According to DFT (PBE), a (100)-oriented surface of Ga2InAs3 in I-4m2 (slab thickness = 6.2 Å) has a surface energy σ of 0.55 J m⁻².